Simulation summary

compound, symmetry, theory, result
monoclinic Ce1 Li1 Sr2 Te4, P2/m, r²SCAN+rVV10, m_e* (DOS) 0.82 m0; CB effective density of states at 300 K 1.9e+19 cm^-3; energy distance to the next-lowest conduction band with the same spin orientation 0.19 eV; hole DOS effective mass 26 m0; N_V (300 K) 3.3e+21 cm^-3; spacing between the uppermost valence band and the next one of like spin 0.54 eV
YNiO3, P63cm, r²SCAN+U, "plasma energy ħω_p 0.36 eV; root-mean-square Fermi velocity 1.25 ×10⁵ m/s; product of resistivity and mean free path 535 ×10⁻¹⁶ Ω m²; ħω_p,min 0.07 eV; max. plasma freq. 0.44 eV; ρλ product along the best axis 365 ×10⁻¹⁶ Ω m²"
hexagonal ordered W0.75Mo0.25S2, P-6m2, r²SCAN+rVV10, bulk elastic modulus 60 GPa
orthorhombic Al1 Au8 Mg2, Immm, DFT (r2SCAN), ΔE_f -0.36 eV/atom
orthorhombic Ga1 Mg2, Pnma, DFT (r2SCAN), spectral width of the hyperbolic regime 0.00 eV; interband ε_2 averaged over 800–2500 nm 39
orthorhombic Br3 Cl1 Mg1 Rb2, Immm, r²SCAN+rVV10 shifted to the HSE06 gap, refractive index for 589 nm light polarised parallel to the a-axis 1.71; refractive index at 589 nm for light polarized along b 1.73; n_c(589 nm) 1.73
monoclinic Bi1 La4 Sb2 Te1, P2/m, r²SCAN+rVV10, "plasma energy ħω_p 3.09 eV; root-mean-square Fermi velocity 6.62 ×10⁵ m/s; product of resistivity and mean free path 34.3 ×10⁻¹⁶ Ω m²; ħω_p,min 3.04 eV; max. plasma freq. 3.14 eV; ρλ product along the best axis 33.6 ×10⁻¹⁶ Ω m²"
tetragonal Ca1 In2 Mg2, I4/mmm, DFT (r2SCAN), 5s orbital population per In atom (occupied states) 1.5; normalized first moment of the occupied In 5s projected density of states about E_F -5.70 eV; 5p orbital population per In atom (occupied states) 3.3; normalized first moment of the occupied In 5p projected density of states about E_F -1.82 eV
tetragonal Hf1 Pt7 Si2, I4/mmm, DFT (r2SCAN), volume-normalized absorption cross section of a small nanosphere in water (400–700 nm) 9.9 μm²/μm³; volume-normalized absorption cross section of a small nanosphere in water (700–1350 nm) 4.8 μm²/μm³
monoclinic Ag1 B2 O6 Zr1, C2/c, r²SCAN shifted to the HSE06 gap, "n(0) 2.26; high-frequency dielectric constant 5.11; RI at 589 nm 2.12; zero-frequency electronic birefringence Δn(0) 0.565; birefringence value (Δn) at λ = 589 nm 1.387; E_onset (direct absorption, α = 1/μm) 1.87 eV"
hexagonal C2 In1 Sb1 Sc4, P-6m2, DFT (r2SCAN), ΔE_f -0.78 eV/atom
rhombohedral Fe1 Li4 Mn3 O8, R-3m, r²SCAN+U, net magnetic moment μ 0.44 μB/atom
D019 WCo3, -, DFT (r2SCAN), density of electronic states at ε_F 0.67 per eV per atom
tetragonal Cu2 Pd1 Ti2, P4/nmm, DFT (r2SCAN), volume 14.2 Å³ per atom
CsMgPO4, Pnma, DFT (r2SCAN), ⟨q_Bader⟩(Cs) 0.90 e; ⟨q_Bader⟩(Mg) 1.77 e; ⟨q_Bader⟩(P) 3.90 e; ⟨q_Bader⟩(O) -1.64 e
hexagonal Al1 C1 O2 Ti4, P63/mmc, DFT (r2SCAN), Re(ε) at 633 nm -3.5; ε_2 at 633 nm 20